First-principles data

Within PBEsol on HSE06 geometries, a complex of a chlorine substitutional on carbon and a nitrogen substitutional on carbon in 4H-silicon carbide (4H polytype, charge -1, spin 1/2, on the hexagonal site of C and the hexagonal site of C, about C1 symmetry, nucleus: Si with 4 C at 1.88 to 1.89 Å, 2.68 Å from the atom with the most spin) is found to have a spin-up minus spin-down electron count in the atom's Voronoi cell of 0.054 electrons.
A copper substitutional on yttrium in bixbyite yttria (charge +1, spin 1/2, on the Y site with 6 O at a mean 2.28 Å, about C1 symmetry, nucleus: O with 4 Y at 2.28 to 2.37 Å, 2.7 Å from the atom with the most spin) was studied in HSE06, where its ¹⁷O Fermi contact term equals -21.0 MHz, its axial component of the ¹⁷O hyperfine tensor, (A∥ − A_iso)/2 equals -18.4 MHz, its ¹⁷O quadrupole coupling constant equals -1.74 MHz, its electric field gradient asymmetry parameter equals 0.60, its spin-up minus spin-down electron count in the atom's Voronoi cell equals 0.106 electrons and its s-projected spin magnetization within the atom's PAW sphere equals 0.003 electrons.
Copper on a lattice site in germanium-I (at the measured lattice, charge -2, spin 1/2, about Cs symmetry, nucleus: Cu with 4 Ge at 2.30 to 2.35 Å, part of the defect, 2.35 Å from the atom with the most spin) was studied in DD-PBE0 on HSE06 geometries (remark: probably depends on the cell's size; sensitive to the k-mesh), where its spin-up minus spin-down electron count in the atom's Voronoi cell equals 0.139 electrons.
Within rev-vdW-DF2, the band of the antisymmetric N-H stretch of weakly hydrogen-bonded NH2 bonded to Hf and Si (mixed with the N-H stretch of weakly hydrogen-bonded NH bonded to two Si; one mode per cell) at the reacting site after the step N-H* + Hf(NMe2)4 → N-Hf(NMe2)3* + HNMe2 on β-Si3N4(0001) with NH2 and NH coverages of 6.0 and 6.0 nm⁻² (slab model with a cell area of 1.5 nm²) (remark: the product may have lower forms) is found to have a mean bond length ⟨r⟩ of the stretching bonds of 1.026 Å.
Within HSE06-D3(BJ)//r2SCAN+rVV10, the ligand transfer F* + SiHCl3 → Cl* + SiHFCl2, which hands Cl to a top Zn atom (originally bonded to 4 F and 1 O) on fluorinated wurtzite ZnO(10-10), with 11.9 F per nm² (1.34 nm² cell) (remark: not checked against measurements; the ligand ends on another atom; the surface is metastable, as it has a lower form) is found to have a ΔE (most strongly bound state found → separated products) of 0.54 eV.
The recoil ejection of HfBr from the surface of monoclinic HfO2(-111), initially bare, with O replaced by 2 Br at 3.1 per nm² (27.44 eV recoil along the outward surface normal applied to HfBr as a unit, bridging ligands included, 4 Hf-O, 1 Hf-Br and 1 Br-Hf surface bonds, Hf 2.50 Å beneath the topmost atom, 1.31 nm² supercell, T = 0 K, single MD trajectory) was studied in r2SCAN molecular dynamics, where its increase in potential energy at t = 275.31 fs equals 17.29 eV.
Within ωB97X-D3(BJ), the post-reactive complex for MoOCl3 + Zn(C2H5)2 → MoO(C2H5)Cl2 + Zn(C2H5)Cl (ligand exchange, gas phase) (spin-1/2 state) is found to have a Zn–Cl distance (bond formed in the reaction) of 2.29 Å and a Zn-Cl Mayer bond order (bond formed by the reaction) of 0.54.
A complex of a boron substitutional on silicon and sodium in an interstitial position in low quartz (silica) (charge +1, spin 1/2, about C1 symmetry, nucleus: B with 3 O at 1.35 to 1.39 Å, part of the defect, 2.57 Å from the atom with the most spin) was studied in HSE06 (remark: not fully relaxed; in a test radical the isotropic part was over 25% off the all-electron value), where its isotropic ¹¹B hyperfine coupling constant equals -0.37 MHz and its ¹¹B anisotropic hyperfine constant b (A∥ = a + 2b) equals 1.13 MHz.
Within r2SCAN+rVV10, t-HfO2 (space group P42/nmc) with 6.25% La on cation sites, 1.56% compensating V_O and 1.56% uncompensated V_O, each per O site (σ = 0, single SQS configuration, Hf30La2O62) (remark: this method missed its lab check; the tetragonal cell is distorted, and is tetragonal only on average) is found to have an energy relative to the polar orthorhombic Pca2_1 phase of 33.1 meV per formula unit.
An O atom (of a hydroxyl; neighbours Ga at 1.92 Å (which has 4 O), In at 2.17 Å (6 O), In at 2.46 Å (6 O); H at 0.998 Å; 1.0 Å from the defect) at interstitial H (charge +1; as a hydroxyl; nearest metals Ga at 2.5 Å, In at 2.6 Å, Ga at 2.6 Å, In at 2.7 Å and In at 2.8 Å) in amorphous indium gallium zinc oxide with an atomic ratio of In:Ga:Zn = 3:2:1 (convolved with a 1 eV broadening function, energies calibrated on the observed peak of ZnO) was studied in LAK with a full core hole on r2SCAN geometries (remark: such values missed their lab check; a learned potential made the glass), where its O K-edge absorption onset at a cross section of 0.25 Mb equals 534.24 eV, its intensity-weighted mean energy of the O K-edge absorption (528–548 eV) equals 539.52 eV and its O K-edge XAS peak position (only peak) equals 539.9 eV.
Within r2SCAN+rVV10, a short-circuited RuAl(110)/Hf0.5Zr0.5O2(001)/RuAl(110) capacitor with a ferroelectric Pca2_1 film (8 cation planes thick, ordered alloy, CsCl-type RuAl strained to fit the film, abrupt single-domain model, polarization counted from cubic fluorite, with 1/2 O added and 1/2 H added for each outermost cation at its top interface, polarized away from the top interface, at the interface that the polarization points away from) (remark: not checked against measurements) is found to have a number of contacts per unit area between film H and electrode Ru atoms of 5.0 per nm², a smallest interatomic separation between film-side H and electrode-side Ru of 1.66 Å, an average contact length d_avg from hydrogen in the film to ruthenium in the electrode of 1.73 Å, a number of contacts per unit area between film O and electrode Al atoms of 12.6 per nm², a smallest interatomic separation between film-side O and electrode-side Al of 1.83 Å and an average contact length d_avg from oxygen in the film to aluminum in the electrode of 1.88 Å.
Within PBEsol, Si diffusion along the (11-21)[1-100] symmetric tilt grain boundary in hcp Ru (remark: the same calculation in r2SCAN missed its lab check) is found to have an E_segr vs the solute in its ground-state site in bulk Ru (<0 = bound) of -0.77 eV.
Within LAK on r2SCAN geometries, an In atom (with a share of the trapped electrons; neighbours O at 2.08, 2.19 and 2.26 Å; nearest metal Zn at 2.62 Å; 3.16 Å from the defect) at interstitial H (charge -1; as a hydroxyl; nearest metals Zn at 2.4 Å, Zn at 2.5 Å, Zn at 2.5 Å, Zn at 2.5 Å and In at 3.1 Å) in amorphous In-Zn oxide (In:Zn = 1:2) (remark: such values missed their lab check, which had only other elements; a learned potential made the glass; it may ionize in a larger cell; metals trap two of the electrons, and in HSE06 such forms are almost never as stable as charge +1; includes a lasting rearrangement of the glass) is found to have a ¹¹⁵In nuclear quadrupole coupling constant (C_Q) of -451 MHz and a quadrupolar asymmetry parameter ηQ of 0.44.
Within HISS, a Ga vacancy with added H near the interface of SiO2 on the polar faces of GaN (3.3 Å into the GaN from interface 1, the Ga face, (0001), of GaN against SiO2) (remark: one site in one model; one charge is only metastable; the defect moves or rebonds away from this site; a broken-symmetry spin state; the same calculation in HSE06 missed its lab check) is found to have an energy of the +2/+1 transition level relative to the valence-band edge of GaN of -0.51 eV.
Within LDA, perovskite BaTiO3:Na,Nb (1 Na_Ba + 1 Nb_Ti per 8 f.u.) (single SQS realization in space group R3m, no external stress, a ≤ b ≤ c in the pseudocubic frame) (remark: not checked against measurements) is found to have a cell parameter a of 3.947 Å, a b of 3.947 Å, a unit cell parameter c of 3.947 Å, a volume per formula unit of 61.50 Å^3, an average M–X–M angle between connected octahedra of 173.9 ° and a maximum deviation of the cell angles from 90° of 0.1 °.
O vacancy with added H near the amorphous HfO2/amorphous InGaZnO4 interface (depth in a-InGaZnO4 = 0.8 Å, relative to interface 1) was studied in HISS (remark: one site in one model; one charge is only metastable; the passivant doesn't stay bonded at the defect; includes a wider rearrangement of the stack; the same calculation in HSE06 missed its lab check), where its Fermi level above the amorphous InGaZnO4 VBM at which charge states +3 and +2 have equal formation energy equals 6.19 eV.
A complex of a beryllium substitutional on boron and hydrogen in an interstitial position in c-boron nitride (ground-state structure at each charge state q) was studied in HSE06 (remark: the pair may not be bound; not checked against measurements), where its ε(0/2-) − Ev equals 5.02 eV, its pressure coefficient of ε(0/-2) − EV equals 8 meV/GPa and its pressure coefficient of the (0/-2) transition level relative to the conduction band, as depth below the CBM equals -5 meV/GPa.
Within rev-vdW-DF2, the band of the C-H stretch of CH bonded to two C and two Mo (4 modes per cell) at the reacting site before the step C5H5* + H* → CpH (earlier: CpH dissociates at a bond to H) on clean Mo(110) (slab model with a cell area of 1.1 nm²) (remark: not checked against measurements) is found to have an infrared intensity I⊥ (per cell, field perpendicular to the surface plane) of 1.0 km/mol.
The band of the O-H stretch of OH bonded to Ga (one mode per cell) at the reacting site before the step O-H* + O-SiH2(NEt2)* → (O)2SiH2* + HNEt2 (earlier: SiH2(NEt2)2 binds at O-H and loses NEt2 as HNEt2) on amorphous InGaZnO4 with 6.9 OH/nm² (slab model with a cell area of 1.2 nm²) was studied in r2SCAN+rVV10 (remark: such values missed their lab check in r2SCAN+rVV10; one small patch, and a learned potential made the glass), where its harmonic frequency equals 3796 cm^-1, its anharmonic wavenumber estimated from a Morse potential equals 3610 cm^-1 and its harmonic freq. (deuterated, H → D) equals 2763 cm^-1.
An Al atom (bonded to 4 O at 1.71 to 1.78 Å; 4.9 Å from the defect's centre; 0.9 Å into the amorphous Al2O3 from the interface) at an O vacancy with added H (charge +3; 2.1 Å into the amorphous InGaZnO4 from the interface) in a stack of amorphous InGaZnO4 capped with amorphous Al2O3 was studied in HSE06 ΔSCF (remark: atoms' shifts narrowly missed their lab check; one small model of the interface; includes a wider rearrangement of the stack; an unsure alignment; atoms move off their sites; the passivant doesn't stay bonded at the defect; the frozen core made Al's shifts 12% off in test molecules), where its Al 2p core-electron binding energy shift (ΔCEBE), zeroed at the interior average of the amorphous Al2O3 film without the defect equals 0.37 eV.
An In atom (bonded to 6 O; 4.00 Å from the defect) at an O vacancy (charge 0; the missing O was bonded to 1 In, 1 Ga and 1 Zn; nearest metals Ga at 1.7 Å, Zn at 1.8 Å, Zn at 2.6 Å, In at 2.9 Å and Ga at 3.7 Å) in amorphous indium gallium zinc oxide with an atomic ratio of In:Ga:Zn = 2:1:2 was studied in LAK on r2SCAN geometries (remark: such values missed their lab check, which had only other elements; a learned potential made the glass), where its ¹¹⁵In nuclear quadrupole coupling constant (C_Q) equals -171 MHz.
An N atom (in C9H17N2Zr; bonded to 2 C and Zr; one of 2 alike) of the adsorbed product of the step O-H* + ZrCp(NMe2)3 → O-Zr(C5H5)(NMe2)2* + HNMe2 on surface-hydroxylated (0001) α-Al2O3 (areal density of bridging OH = 15.3 nm⁻²) (θ = 0.73 nm⁻²) was studied in r2SCAN ΔSCF on r2SCAN+rVV10 geometries (remark: not checked against measurements; the product may have lower forms), where its nitrogen 1s core-level binding-energy shift relative to gas-phase CpZr(NMe2)3 N bonded to 2 C and Zr, averaged over 3 atoms equals -1.59 eV, its initial-state part of the N 1s shift (relative to N bonded to 2 C and Zr in gaseous ZrCp(NMe2)3, a mean over 3 such atoms) equals -0.97 eV and its final-state (screening) part of the N 1s shift (relative to N bonded to 2 C and Zr in gaseous ZrCp(NMe2)3, a mean over 3 such atoms) equals -0.62 eV.
Within r²SCAN, an O atom (bonded to 3 Ga at 1.86 to 1.93 Å) in amorphous gallium zinc oxide with an atomic Ga:Zn ratio of 5:1 (pristine, quenched model 6) (remark: such values missed their lab check; a learned potential made the glass) is found to have an electric quadrupole coupling constant C_Q of the O-17 nucleus of 6.28 MHz and a quadrupolar asymmetry parameter ηQ of 0.33.
Within PBEsol on r2SCAN geometries, Bi on Mo's site in amorphous MoN (mean over sites) (remark: not checked against measurements; a learned potential made the glass; only 2 sites gave a value; sites were chosen for an easy hop of the host's atom) is found to have a dopant–vacancy pair binding energy, adjacent Mo vacancy, positive if attractive of 1.74 eV and a migration barrier into a neighboring Mo vacancy of 0.57 eV.
Within HSE06 (relaxed in HSE06) + transition-state theory with r2SCAN prefactors, H_i in a-In2O3 (sample #3, 180 atoms) (remark: a learned potential made the glass; the activation energy is too high, to judge by measurements) is found to have a base-10 logarithm of the diffusivity prefactor D0 in cm²/s in the +1 charge state, 100–400 °C of -1.8.
The band of the bend of NH bonded to three Al (the highest in wavenumber of 4 such; one mode per cell) at the reacting site after the step N-H* + HfCl4 → N-HfCl3* + HCl on AlN(10-10), with one NH2 on each top Al and one H on each top N (0.9 nm² cell) was studied in HSE06-D3(BJ) (remark: not checked against measurements; this method's intensities are noisy here, and weak ones by twofold or more; the product may have lower forms), where its infrared intensity I⊥ (per cell, field perpendicular to the surface plane) equals 0.2 km/mol.
A rhenium substitutional on titanium in rutile titanium dioxide (space group No. 136) (net spin moment: 2 μB for charge +1, 3 μB for charge 0, metastable defect configuration for charge +1) was studied in r²SCAN (remark: depends on the cell's size; this method missed its lab check), where its ε(1+/0) − Ev equals 1.71 eV and its Ec − ε(1+/0) equals 0.51 eV.
Within r2SCAN+rVV10, lone vanadium adatom on suspended monolayer 1H-MoTe2 with a molybdenum monovacancy (remark: not checked against measurements; a trap on the path costs more to leave; leaving the opening costs more) is found to have an energy barrier for passing through the monolayer from the landing site of 0.07 eV.
Within r2SCAN+rVV10, single Hf atom on Se-deficient freestanding monolayer GaSe, one Se atom removed from the top surface (at the site where it settles coming from above) is found to have a net Bader charge of Hf of 1.33 e, a Hirshfeld atomic spin moment, Hf of 0.00 μ_B, a net spin moment of 0.0 μ_B, a shortest Hf–Ga interatomic distance of 2.60 Å and a shortest Hf–Se interatomic distance of 2.75 Å.
Within r²SCAN, an O atom (bonded to 1 Ga and 2 Zn; 3.50 Å from the defect) at an O vacancy with one H 2.3 Å away (charge -1; as H on metal; the missing O was bonded to 2 Ga and 1 Zn; the metals nearest to the vacant site are Ga at 1.6 Å, Ga at 1.8 Å, Zn at 2.5 Å, Zn at 2.9 Å and Zn at 3.3 Å) in amorphous gallium zinc oxide with an atomic Ga:Zn ratio of 1:5 (remark: not checked against measurements; a learned potential made the glass; metals trap two of the electrons, and in HSE06 such forms are almost never as stable as charge +1; without the cell's charged background, about 0.2 eV higher per unit of positive charge; with the core hole its sign may differ) is found to have an initial-state oxygen 1s core-electron binding energy minus its mean value in the film without defects of 0.18 eV and an initial-state oxygen 1s core-electron binding energy minus that of the same atom without the defect of 0.35 eV.
Rhodium diffusion by exchange with a vacancy in pentatitanium trisilicide (space group No. 193) (occupying the Ti lattice site, associated with a missing Ti atom) was studied in r²SCAN (remark: not checked against measurements), where its impurity–vacancy binding energy (positive if attractive) equals 0.24 eV.
lithium- and titanium-codoped wurtzite AlN, with 8.33% and 16.7% of cation sites occupied, respectively (stress-free, single Al36Ti8Li4N48 special quasirandom structure, lowest-barrier path found without constraints for polarization reversal in 48 formula units) was studied in HSE06 on r2SCAN+rVV10 geometries (remark: not checked against measurements), where its polarisation switching barrier equals 61.9 meV per formula unit.